Simulation summary

compound, space group, case, method, remark, result
amorphous In-Ga-Zn oxide (In:Ga:Zn = 10:1:1), -, "In atom (bonded to 5 O; 3.09 Å from the defect) at interstitial H (charge -1; as a hydroxyl; nearest metals In at 2.6 Å, Ga at 2.7 Å, In at 2.7 Å, In at 3.1 Å and Zn at 3.2 Å)", LAK on r2SCAN geometries, "such values missed their lab check, which had only other elements; a learned potential made the glass; metals trap two of the electrons, and in HSE06 such forms are almost never as stable as charge +1; includes a lasting rearrangement of the glass", quadrupole coupling C_Q of ¹¹⁵In 143 MHz
wurtzite AlN, "P63mc, no. 186", "Ge atom occupying an Al lattice site complexed with the Al vacancy (GeAl–VAl), energetically preferred configuration in each charge state", r2SCAN, not checked against measurements, "relaxation volume (charge -1, Fermi level at the valence band top) 3.8 Å³; relaxation volume (charge -1, Fermi level at the conduction band bottom) -3.0 Å³; slope of the formation energy with tensile biaxial strain in the (001) plane (charge -1, Fermi level at the valence band top) -240 meV/%; slope of the formation energy with tensile strain under uniaxial stress along [100] (charge -1, Fermi level at the valence band top, minimum over orientations) -89 meV/%; slope of the formation energy with tensile strain under uniaxial stress along [100] (charge -1, Fermi level at the valence band top, maximum over orientations) -84 meV/%"
insertion channel of the gas-phase SiHCl + SiH(CH3)3 reaction leading to CH3Si(CH3)2SiH2Cl, -, -, ωB97M-V//ωB97X-D3(BJ), this method missed its lab check on activation energies, "activation enthalpy at 298 K (from separated reactants, singlet path) -11.0 kJ/mol"
hydrogenated amorphous silicon carbonitride (SiCN:H) with 39% H (modelled as Si36N22C28H54), -, "reaction Si-C + HF → Si-F + H-C of one molecule with one Si-C bond, at one 1.89 Å bond picked for a low product, with the attacked Si bonded to 1 H, 1 N and 2 C, and the leaving C to 1 H and 3 Si at angles of 90°, 110° and 146° to the bond, before the molecule comes", r2SCAN+rVV10, the glass is a bond-switching model, Bader charge of the attacked Si 2.83 e; Bader charge of the leaving C -2.11 e
gas-phase dissociative electron attachment e⁻ + BH2(OiPr) → BH(OiPr) + H⁻, -, -, B2GP-PLYP-D3(BJ)//ωB97X-D3(BJ), not checked against measurements, thermochemical threshold energy at 0 K 3.84 eV
cleavage of the Ge–Si bond by aqueous HF2⁻ in the GeH3-SiH3 cluster model of SiGe, -, "direct mechanism with no adduct intermediate, 3 additional explicit waters, etchant concentration 1 mol/L", ωB97M-V/SMD//B3LYP-D4, this method missed its lab check; ωB97M-V's barriers for Ge and SiGe are far above those from measured etch rates, "Gibbs energy barrier at 25 °C (largest rise from the reactants or any minimum reached first) 161.9 kJ/mol; log10 of the Eyring rate per bond in s⁻¹ (25 °C, 1 mol/L of etchant) -15.6; log10 of the second-order Eyring rate constant per bond in L mol⁻¹ s⁻¹ (25 °C, dilute limit) -15.6"
clean Ge-terminated Si(001)-(2×1) (three Ge layers), -, "reaction SiH3CH3(g) → SiH2CH3* + H* (dissociative adsorption) at the two atoms of one dimer (bare Ge and bare Ge), 2.36 nm² supercell", transition-state theory on rev-vdW-DF2//r2SCAN+rVV10, r2SCAN+rVV10 missed its lab check on barriers, "log10 of the rate of crossing the barrier in s⁻¹ (from the gas at 1 Torr, per free site, 400 °C) -0.1; log10 of the rate of crossing the barrier in s⁻¹ (from the gas at 1 Torr, per free site, 600 °C) 0.6; log10 of the rate of crossing the barrier in s⁻¹ (from the gas at 1 Torr, per free site, 800 °C) 1.0; log10 of the rate of crossing the barrier in s⁻¹ (from the gas at 1 Torr, per free site, 1000 °C) 1.4; log10 of the rate constant of crossing the barrier in s⁻¹ (from the adsorbed state, 400 °C) 7.7; log10 of the rate constant of crossing the barrier in s⁻¹ (from the adsorbed state, 600 °C) 8.8"
tetragonal PbTiO3, -, "Fe atom occupying a Ti lattice site (FeTi), optimal growth conditions for doping, Fe at -2.59 eV and Ti at -8.05 eV on a chemical-potential scale where the pure elements are 0", r2SCAN with HSE06 band edges, not checked against measurements, formation energy with Fermi level at valence band top (charge +1) 0.60 eV; formation energy with Fermi level at valence band top (charge 0) 1.05 eV; formation energy with Fermi level at valence band top (charge -1) 1.36 eV; formation energy with Fermi level at valence band top (charge -2) 3.76 eV; formation energy with Fermi level in mid gap -0.17 eV
amorphous 5:1:6 indium-gallium-zinc oxide, -, "O atom (neighbours Zn at 2.06 Å (which has 4 O), In at 2.09 Å (4 O), In at 2.12 Å (5 O); 2.04 Å from the defect) at an O vacancy (charge +2; the missing O was bonded to 4 In; nearest metals In at 1.8 Å, In at 2.2 Å, In at 2.2 Å, In at 2.8 Å and In at 3.6 Å)", r2SCAN with a full core hole, such values missed their lab check; a learned potential made the glass; includes a lasting rearrangement of the glass, shift of the onset of the O K-edge absorption (relative to the same atom without the defect) -0.93 eV; shift of the centroid of the O K-edge absorption (relative to the same atom without the defect) -0.39 eV
W 5-mer on Si(111) with a complete CH3 termination of one CH3 on every top Si atom, -, "lowest-energy isomer identified, without surface reaction", r2SCAN+rVV10, this method missed its lab check, energy per atom relative to the bulk metal 4.24 eV; binding energy per atom against free atoms (positive if bound) 4.11 eV
bare Rh(111) surface, -, "reaction H2O → OH* + H* (dissociative adsorption), 0.99 nm² supercell", r2SCAN+rVV10, r2SCAN+rVV10's magnetism here may be an artefact, H-O distance at the transition state (a bond that the reaction breaks) 1.52 Å; lower bound on the transition state's imaginary frequency 961 cm-1
Cl⁻ production by DEA to gas-phase RuCl4 with RuCl3 as the neutral fragment, -, -, ωB97M-V//ωB97X-D3(BJ), not checked against measurements; a ground state's spin is unsure, thermochemical threshold energy at 0 K -1.19 eV
reaction AlH(N(CH3)2)2* → Al(N(CH3)2)2* + H* on Al-terminated RuAl(100), -, -, r2SCAN+rVV10//rev-vdW-DF2, the same calculation in rev-vdW-DF2 missed its lab check, activation barrier from the adsorbed reactant 1.46 eV; energy of the transition state relative to the gas-phase reactant -2.14 eV
bcc Ta(110) / bcc W(110) junction, -, "bottom layer first, strain at most 2.1%, close-packed rows parallel", r2SCAN, an idealized interface, net Bader charge per area of the lower Ta 3.2 e/nm²; net Bader charge per area of the upper W -3.2 e/nm²
fluorine substituting for oxygen in amorphous indium zinc oxide with In:Zn = 5:1, -, "O site with d(O–Zn) = 1.93 Å and d(O–In) = 2.10, 2.14 Å in the defect-free cell, εF at CBM, μ = ½E(F2) and ½E(O2)", r2SCAN, a learned potential made the glass; not checked against measurements; one site in one model, formation energy (charge +1) -2.26 eV
a free-standing (110) film of 6 cation layers cut from tetragonal (P42/nmc) ZrO2, -, "indexed on a 3.6 × 3.6 × 5.2 Å cell, at +3% biaxial strain, bare, held to its symmetry", HSE06 on r2SCAN+rVV10 geometries, this method missed its lab check; keeps its phase only while its symmetry is held; the k-mesh can miss a band edge, "ionisation energy (from the bulk band edge, mean of both faces) 8.53 eV"
W2C, "P-31m, no. 162", "Cu diffusing by the vacancy mechanism, substituting for W, as a complex with a vacant W site", RPBE on r2SCAN geometries, the same calculation in r2SCAN missed its lab check, activation energy of diffusion at a fixed vacancy concentration 2.66 eV
TaAs, "I41md, no. 109", "suspended (112)-oriented film, 0.67 nm in thickness,, 6 atomic planes, top and bottom surfaces differ, upper one terminated by Ta", PBEsol on rescaled r2SCAN geometries, this method missed its lab check on elements' work functions, work function (mean of the top and bottom faces) 4.34 eV
bare W(110) surface, -, "hexamethyldisilazane adsorbed, surface cell area 1.13 nm²", transition-state theory on optB88-vdW//r2SCAN+rVV10, not checked against measurements, Arrhenius activation energy of molecular desorption (250 °C) 0.75 eV; log10 of the rate constant of molecular desorption in s⁻¹ (150 °C) 10.6; log10 of the rate constant of molecular desorption in s⁻¹ (250 °C) 12.3
"β-Si3N4(0001), surface coverage 6.0 NH2 nm⁻² and 6.0 NH nm⁻²", -, "reaction N-H* + N-SiH3* → (N)2SiH2* + H2 (later ligand exchange; following N-H* + SiH3(NiPr2) → N-SiH3* + HNiPr2; the grafted Si is bonded to one NH of the surface), 1.50 nm² supercell", transition-state theory on RPBE//r2SCAN+rVV10, r2SCAN+rVV10 missed its lab check on barriers, log10 of the rate constant of crossing the barrier in s⁻¹ (100 °C) -21.0; log10 of the rate constant of crossing the barrier in s⁻¹ (200 °C) -14.2; log10 of the rate constant of crossing the barrier in s⁻¹ (300 °C) -9.7; log10 of the rate constant of crossing the barrier in s⁻¹ (400 °C) -6.6
the reaction MoCp2* + O* → Mo(cyclo[CCHCHCHCH])(Cp)* + OH* on Mo(110), -, -, harmonic transition-state theory on RPBE//rev-vdW-DF2, -, "log10 of the forward rate constant in s⁻¹ (200 °C, per site at unit coverages) -3.7; log10 of the forward rate constant in s⁻¹ (300 °C, per site at unit coverages) -0.8; log10 of the forward rate constant in s⁻¹ (400 °C, per site at unit coverages) 1.3; log10 of the backward rate constant in s⁻¹ (300 °C, per site at unit coverages) 2.9"
gas-phase ion-pair formation e⁻ + SiH2(SMe) → SiH(SMe)⁺ + H⁻ + e⁻, -, -, CCSD(T)//ωB97X-D3(BJ), not checked against measurements, thermochemical threshold energy at 0 K 10.02 eV
a Si vacancy near the interface of SiO2 on Si(001) (model 3), -, "0.6 Å into the Si from interface 2, at a site bonded to 2 O + 2 Si", HSE06, one site in one model; includes a wider rearrangement of the stack; not converged with the cell's size; this method missed its lab check, effective correlation energy U (charge +1) 1.26 eV; effective correlation energy U (charge 0) 1.66 eV; effective correlation energy U (charge -1) -0.78 eV
O2 molecule at an interstitial site in amorphous InGaZnO with an In:Ga:Zn ratio of 2:1:2, -, "cavity-adjacent site, triplet η¹-O2 on Zn when q = 0, r(Zn–O) = 2.45 Å, terminal O not metal-coordinated, EC − EF = 0, relative to O2(g)", HSE06, "a learned potential made the glass; not checked against measurements, and a related check on crystals missed; without dispersion; one site in one model", formation energy (charge -1) 0.92 eV; formation energy (charge -2) 0.67 eV
aniline adsorbed on amorphous Al2O3 with 7.2 F per nm², -, "coverage 0.90 per nm², intact", rev-vdW-DF2//r2SCAN+rVV10, "not checked against measurements; one small patch, and a learned potential made the glass; the surface is metastable, as it has a lower form; a bond of the surface opens", adsorption energy (negative if bound) -1.87 eV
Si28B6P4O75 model of BPSG with three B and two P for every 14 Si, -, "reaction P-O + H2 → P-H + H-O of one molecule with one P-O bond, for cleavage of one typical 1.57 Å bond between the P under attack (bound to 4 O) and the departing O (bound to 1 P and 1 Si, bond angle 128°)", PBE0-D3(BJ) on r2SCAN+rVV10 geometries, the glass is a bond-switching model; the highest of 2 saddles; the H passes by way of another atom; a higher saddle may lie on the way, calculated gap of the cell at Γ (at the transition state) 6.34 eV
amorphous 4:2:3 indium-gallium-zinc oxide, -, "Zn atom (bonded to 4 O; to 5 O without the defect; 2.29 Å from the defect) at an O vacancy (charge +2; the missing O was bonded to 2 In and 2 Zn; nearest metals In at 2.2 Å, Zn at 2.3 Å, Zn at 2.4 Å, In at 2.5 Å and In at 3.4 Å)", r2SCAN, "not checked against measurements; a learned potential made the glass; without the cell's charged background, about 0.2 eV higher per unit of positive charge; with the core hole its sign may differ", initial-state Zn 1s binding-energy shift (relative to its element's mean in the defect-free film) 0.13 eV; initial-state Zn 1s binding-energy shift (relative to the same atom without the defect) 0.66 eV
gaseous NiBr2, -, -, r2SCAN-D4//PBE0-D3(BJ), -, energy of the broken-symmetry singlet relative to the triplet 53.8 kJ/mol
reduced-density amorphous InGaZnO4 (ρ = 5.24 g cm⁻³), -, "Ga atom (bonded to 4 O; 2.84 Å from the defect) at an O vacancy (charge +2; the missing O was bonded to 1 In, 1 Ga and 1 Zn; nearest metals In at 2.5 Å, Zn at 2.7 Å, Ga at 2.8 Å, Zn at 3.0 Å and In at 3.1 Å)", r2SCAN, such values missed their lab check; a learned potential made the glass, quadrupole coupling C_Q of ⁷¹Ga 24.8 MHz; field-gradient asymmetry η 0.55
clean c-TaN(100) with a distorted structure, -, "C atom (in C3H9Si; bonded to 3 H and Si; C-Si 1.92 Å) of reacted SiMe3(NHSiMe3) (split into C3H10NSi (on Ta) and C3H9Si (on Ta)), 0.65 nm⁻² coverage", r2SCAN+rVV10, "the thin slab distorts; the surface is metastable, as it has a lower form; other products may be lower", bond length C-H 1.10 Å; height above the adsorbate-free surface's top heavy atom 2.2 Å
gas-phase dissociation GeHMe2 → GeMe2 + H, -, -, CCSD(T)//ωB97X-D3(BJ), not checked against measurements; a structure keeps a stray imaginary mode, bond dissociation energy at 0 K 2.30 eV
CH2CHCCH adsorbed on the (110) facet of tetragonal-phase MoSi2 terminated by molybdenum and silicon, -, -, detailed balance with unit sticking on RPBE//rev-vdW-DF2, the same calculation in rev-vdW-DF2 missed its lab check on binding energies, log10 of the desorption rate constant in s⁻¹ (200 °C) -2.2; log10 of the desorption rate constant in s⁻¹ (300 °C) 1.7; log10 of the desorption rate constant in s⁻¹ (400 °C) 4.3